Computed values

K₂S₇Sb₄ (C2/c), neutral Sb-on-K antisite, 26-atom simulation cell, with respect to the elemental phases | r²SCAN+D4 (remark: doubtful: it includes the strain energy of another functional's geometry) | defect formation energy 3.40 eV
hafnium nitride (HfN) (P6₃/mmc), neutral Hf-site vacancy, in-plane strain: +1% biaxial, plane: (0001), cell size: 36 atoms, μ_Hf at the Hf-rich limit | PET-MAD-S 1.6 (machine-learned potential) | defect formation energy 3.36 eV
AsGa₃Sb₂ (P3m1), neutral interstitial O atom, +3% equibiaxial strain in (0001) ∥ cubic {111}, supercell size: 24 atoms, pure elemental reservoirs | MACE-MPA-0 (machine-learned potential) | defect formation energy -1.29 eV
Al₃AsIn₃Sb₅ (Pm), neutral In-on-Sb antisite (site 2 of 5), 24-atom simulation cell, with respect to the elemental phases | PBEsol | defect formation energy 1.16 eV
InN₅Sc₄ (R3̄m), neutral N-site vacancy (site 2 of 3), 30-atom simulation cell, with respect to the elemental phases | PBEsol | defect formation energy 3.64 eV
Mo₃N₄W (P6̄m2), neutral Mo-site vacancy (site 2 of 2), 32-atom simulation cell, with respect to the elemental phases | r2SCAN | defect formation energy -0.25 eV
HfO₈Sn₃ (Pmmm), neutral O-site vacancy (site 4 of 4), 24-atom simulation cell, with respect to the elemental phases | SevenNet-0 (machine-learned potential) | defect formation energy 4.55 eV
CGeSiSn (R3m), neutral Sn-on-Ge antisite, -2% biaxial strain in the (0001) plane of the ordered structure, 28-atom supercell, referenced to the pure elements | LDA (remark: doubtful: it includes the strain energy of another functional's geometry) | defect formation energy 0.91 eV
CGeSi₂ (P6₃mc), neutral Si-site vacancy (4-fold site), 32-atom simulation cell, with respect to the elemental phases | PET-OMAD-S (machine-learned potential) | defect formation energy 0.02 eV
trigonal BaSi2 (P-3m1), neutral Si vacancy, 54-atom cell, Si-rich | r2SCAN | defect formation energy 0.98 eV
CoO₂Zn (P4̄m2), neutral O interstitial, 32-atom simulation cell, with respect to the elemental phases | r2SCAN (remark: doubtful: it includes the strain energy of another functional's geometry) | defect formation energy 0.44 eV
CGe₂Si₃ (P3m1), neutral C-site vacancy (4-fold site), 36-atom simulation cell, with respect to the elemental phases | PW91 (remark: doubtful: it includes the strain energy of another functional's geometry) | defect formation energy -1.81 eV
half-Heusler IrMnSb (F4̄3m), neutral Ir-site vacancy, 24-atom simulation cell, with respect to the elemental phases | PET-OMat-S (machine-learned potential) | defect formation energy 1.28 eV
O₆ReW (P4/mmm), neutral O-site vacancy (next to 2 W), 32-atom simulation cell, with respect to the elemental phases | PBE | defect formation energy 3.73 eV
LiAuS (Fddd), neutral Li interstitial, 24-atom cell, from the pure elements | PBE | defect formation energy 0.22 eV
MoS₂Se₂W (P3m1), neutral S-site vacancy (site 1 of 4), 36-atom simulation cell, with respect to the elemental phases | PBE+D3(BJ) | defect formation energy 3.47 eV